First-principles data

Task: estimate the RPBE//rev-vdW-DF2 result for the elementary step SiI2CH3* → SiICH3* + I* at the Si/Ti-terminated (0001) surface of Ti5Si3 (remark: not checked against measurements; the program warned about an electronic state).
Answer: ΔE_r (each adsorbed species calculated separately) -1.12 eV

Task: estimate the optB88-vdW//rev-vdW-DF2 result for the step SiH4* + F* → SiH3* + HF* on Si-terminated Mo3Si(110) at a pre-existing F coverage of 17.7 per nm² (lateral cell area: 1.35 nm²) (remark: not checked against measurements; the surface itself rearranges; it may split as it lands; the layer rearranges into a higher form than its reference, and a lower one may exist).
Answer: ΔE_r (each adsorbed species calculated separately) 1.47 eV

Q: What does r2SCAN+rVV10//rev-vdW-DF2 give for the surface step CHCHCCHCCH* + O* → CHCCHCCHC* + OH* on the (100) face of rhodium (remark: not checked against measurements)?
A: The ΔE_r (each adsorbed species calculated separately) is -0.01 eV.

Q: What does RPBE//rev-vdW-DF2 give for CCC* → C2* + C* on Co/Si-terminated CoSi2(110) (remark: not checked against measurements)?
A: The ΔE_r (each adsorbed species calculated separately) is 0.46 eV.

Task: estimate the optB88-vdW//rev-vdW-DF2 result for the reaction N2H4* → 2 NH2* on Ru(0001) precovered with 5.9 O per nm² (1.02 nm² cell) (remark: not checked against measurements).
Answer: ΔE_r (each adsorbed species calculated separately) -1.03 eV

Q: What does r2SCAN on r2SCAN+rVV10 geometries give for the reaction Si-O + HF → Si-F + H-O of one molecule with one Si-O bond in glassy Na2Si2O5 (at one 1.57 Å bond between the attacked Si (bonded to 4 O) and the leaving O (bonded to 1 Si and 3 Na, at 99°, 101° and 116° to the bond), selected for its low transition state) (remark: the same calculation in r2SCAN+rVV10 missed its lab check on reaction energies; a learned potential made the glass; other bonds change too; the search is unsure in glasses with a metal; the molecule falls apart with no barrier; the attacked bond doesn't fully break)?
A: The ΔE_r with respect to the isolated gas molecule and the empty glass host (exothermic if < 0) is -0.83 eV.

Q: What does r2SCAN+rVV10//rev-vdW-DF2 give for the formation of 2 SiH3* from Si2H6* on Mo(321) at a precoverage of 3.6 N(CH3)2 nm⁻² (lateral cell area: 1.11 nm²) (remark: not checked against measurements; an adsorbed state may be short-lived; only a state on top of the layer, and a chemisorbed one may have been missed; it may split as it lands)?
A: The ΔE_r (each adsorbed species calculated separately) is -3.69 eV.

Q: What does RPBE//rev-vdW-DF2 give for the reaction iPr-amd* → CH3CH(CH3)NC(CH3)NC(CH3)CH3* + H* on Al-terminated Ni2Al3(10-11) (iPr-amd: N,N'-diisopropylacetamidinate) (remark: not checked against measurements)?
A: The ΔE_r (each adsorbed species calculated separately) is 0.08 eV.

Q: What does rev-vdW-DF2//r2SCAN+rVV10 give for the etch step (*Ge)(*GeH)GeBr2 + HBr(g) → (*Ge)GeBr3 + *GeH2 (HBr breaking the Ge-Ge chain bond; once the site has reacted with 1 HBr) on Ge(110):H (1 H per top Ge) (1.36 nm² slab model) (remark: not checked against measurements; other bonds change too)?
A: The reaction energy from separated reactants to product is -0.38 eV.

Q: What does rev-vdW-DF2 give for the reaction SiH3SiH2SiH2* → SiH2SiH2* + SiH3* on Mo/Si-terminated tetragonal MoSi2(110) (remark: not checked against measurements; a bond is so stretched that an adsorbate may be little more than its pieces)?
A: The ΔE_r (each adsorbed species calculated separately) is 0.08 eV.

Q: What does RPBE//rev-vdW-DF2 give for the elementary step SiH4(ads) + Br(ads) → SiH3(ads) + HBr(ads) on ScSi(010) (Sc/Si termination, axes c < a < b) (remark: not checked against measurements)?
A: The ΔE_r (each adsorbed species calculated separately) is 2.33 eV.

Task: estimate the RPBE//r2SCAN+rVV10 result for the reaction Al(CH3)2* → AlCH3* + CH3* (decomposition of an adsorbed fragment; the group's CH3 moves to a surface Si atom that is three or more bonds from its site, and its Al atom bonds to a surface Si atom that is two bonds from its site) at the two atoms of one dimer (Si-Al(CH3)2 and Si-CH3) on otherwise clean Si0.5Ge0.5(001)-2×1, strained to the lattice of Si (−2.0%) (2.36 nm² cell) (remark: not checked against measurements; a state with two lone dangling bonds may have a lower, spin-polarized form; one random arrangement of the alloy; the initial surface has a lower form; the surface rearranged as it relaxed).
Answer: reaction energy, E(products) − E(reactants) -0.63 eV